DFT results

Calculations on a selenium substitutional on oxygen in SrCu2O2 (I4_1/amd, #141) (1 in every 20 substituted) with DFT-HSE06 yield a cell parameter a of 5.558 Å, a c-axis lattice parameter of 9.902 Å, a ⟨d⟩ from the doped site to its 2 NNs of 2.200 Å and an atomic volume change ΔΩ/Ω_0 of 3.343 %.
Calculations on a neutral copper-on-aluminum antisite defect in Cu7Al (Fm-3m, #225) (32-atom cell, Cu-rich growth conditions) with DFT-r2SCAN yield a defect formation energy of 0.08 eV.
With PET-MAD-S 1.6 (machine-learned potential), we obtain for a neutral Cu vacancy in AuCu (Pmma) (32-atom cell, Cu-rich) (remark: doubtful: it relaxed to a cell whose proportions differ from the given one's by over 8%) a defect formation energy of 0.59 eV.
With DFT-PBEsol, we obtain for the (110) face of FeNi5 (P4/mmm, #123) (thickness t = 6.9 Å) a density of states within about 0.2 eV of the Fermi energy of 1.368 states/eV per atom, a spin polarization near the Fermi level of -77.49 % and a maximum spin magnetic moment on a single atom of 2.991 μB.
Calculations on a neutral selenium-on-tellurium antisite defect (next to 2 Mo and 1 W) in a sheet of WMo2Se3Te3 (simulation box of 27 atoms) with DFT (LDA) (remark: doubtful) yield an ionization potential (IP) of 5.22 eV.
With PBE0, we obtain for a neutral V-on-Sb antisite in SbVO4 (I41md) (24-atom cell) a net spin magnetization integrated over the cell of 8 μB and a maximum spin magnetic moment on a single atom of 1.631 μB.
Calculations on In3Al2Ga2P2As5 (Cm, #8) with DFT-PBEsol yield a polycrystalline longitudinal sound velocity of 4.898 km/s, a S-wave velocity of the polycrystalline material of 2.739 km/s, an elastic Debye temperature θ_D of 313.9 K and a harmonic average of the effective mass of holes over crystal directions of 0.122 m₀.
Calculations on a germanium substitutional on aluminum (next to 4 Al, 2 Ir and 6 Pt) in IrPt2Al3 (Fmmm, #69) (1 in every 12 substituted) with rev-vdW-DF2 yield a density of states within about 0.4 eV of the Fermi energy of 0.249 states/eV per atom.
Calculations on Ag substituting for In in RuIn2 (P4/mmm) (1 in 16) with vdW-DF3-opt2 yield a density of states within about 0.4 eV of the Fermi energy of 0.494 states/eV per atom.
Calculations on Mg3VRh4 (P4/mmm, #123) with DFT-r2SCAN yield a cell parameter a of 3.053 Å, a c-axis lattice parameter of 12.37 Å, a ρ_calc of 7.712 g/cm^3, an average nearest-neighbor distance of 2.617 Å and a minimum interatomic distance of 2.582 Å.
Calculations on the (001) surface of KNO2 (P21/c) (13.4 Å film) with MACE-MPA-0 (machine-learned potential) yield a surface energy per unit area of 0.14 J m⁻².
With DFT-PBEsol, we obtain for a ruthenium substitutional on iron in ScFe4P2 (P4_2/mnm, #136) (1 in every 16 substituted) a substitution energy E_sub of 0.43 eV.
With PET-MAD-S 1.6 (machine-learned potential), we obtain for the (11-20) surface of La2RhAs2 (P63/mmc) (4.2 Å film) a surface energy per unit area of 1.02 J m⁻².
With HISS, we obtain for a (100)-oriented film of CaRuSn (film thickness ~9 Å, plane indexed on the ordered lattice, Cd replacing the outermost Ca atoms) (remark: doubtful: a label or description may not fit the structure that was computed) a vacuum work function of 4.38 eV.
With DFT-PBEsol, we obtain for the (100) face of CaCo2P2 (P4/nmm, #129) (thickness t = 11.5 Å) a calculated VBM–CBM gap of 0.00 eV.
With DFT-HSE06, we obtain for a cobalt substitutional on nickel in TiNiP (Pnma, #62) (1 in every 8 substituted) a substitution energy E_sub of 0.45 eV.
Calculations on SrScAu2Zn2 (C2/m, #12) with DFT-r2SCAN yield a calculated VBM–CBM gap of 0.00 eV.
With DFT-PBEsol, we obtain for TiCo2Al2 (I4mm) a calculated VBM–CBM gap of 0.00 eV.
With DFT-PBEsol, we obtain for a tungsten substitutional on manganese in Mn2AlB2 MAB phase (1 in every 10 substituted) a density of states within about 0.4 eV of the Fermi energy of 0.599 states/eV per atom, a spin polarization near the Fermi level of 17.62 %, a net spin magnetization integrated over the cell of 3.262 μB and a maximum spin magnetic moment on a single atom of 0.541 μB.
Calculations on TiTa2Nb2 (C2/m) with DFT-r2SCAN yield a mean atomic volume of 17.8 Å^3/atom.
With MVS, we obtain for a nickel substitutional on arsenic in BaSbAs (P3m1, #156) (1 in every 9 substituted) a density of states within about 0.4 eV of the Fermi energy of 0.385 states/eV per atom.
With DFT-HSE06, we obtain for a germanium substitutional on indium (site 2 of 2) in La9In3O2 (P-3m1, #164) (1 in every 6 substituted) a substitution energy E_sub of 0.18 eV.
Calculations on a (010)-oriented film of Mn2Ag2AlS6 (film thickness ~10 Å, plane indexed on the ordered lattice, Se replacing the outermost S atoms) with DFT-HSE06 (remark: doubtful: the cells may be in different spin or electronic states, so their differences needn't come from the stated change) yield a calculated VBM–CBM gap of 0.65 eV.
With r2SCAN+SOC, we obtain for a neutral yttrium vacancy defect in YRhPt (Imma, #74) (simulation box of 36 atoms) a density of states within about 0.4 eV of the Fermi energy of 0.686 states/eV per atom.
Calculations on HfNb2Te6 (C2/m, #12) with rev-vdW-DF2 yield a density of states within about 0.4 eV of the Fermi energy of 0.575 states/eV per atom.
As measured, As2Te3 (C2/m) has a = 14.4 Å (300 K, on the paper's own axes). With rVV10, we obtain for α-As2Te3 a cell parameter a of 14.59 Å, a lattice parameter b of 4.133 Å and a c-axis lattice parameter of 10.20 Å.
Calculations on Mg2Pt2ZnIn (P-4m2) with DFT-PBEsol (remark: doubtful) yield a density of states within about 0.4 eV of the Fermi energy of 0.402 states/eV per atom and an E_mix (ref. MgPtIn and MgPtZn, both F-43m) of 23.20 meV atom⁻¹.
Calculations on a neutral selenium interstitial in CdZnSe2 (I-42d, #122) (32-atom cell, chemical potentials of the pure elements) with r2SCAN+D4 yield a defect formation energy of 1.90 eV.
With DFT-r2SCAN, we obtain for a silver substitutional on cadmium in UCdO4 (R-3m, #166) (1 in every 4 substituted) a substitution energy E_sub of 2.94 eV.
With vdW-DF3-opt1, we obtain for V2AuS4 (Imm2, #44) a density of states within about 0.4 eV of the Fermi energy of 0.609 states/eV per atom.
Calculations on Li6LaCeBi4 (C2/m, #12) with DFT-PBEsol yield a magnetization M of 0.08 μB per atom.
With DFT-PBEsol, we obtain for the (11-20) face of TaCrAlC (P-6m2, #187) (thickness t = 7.4 Å) (remark: doubtful) a magnetization M of 0.20 μB per atom.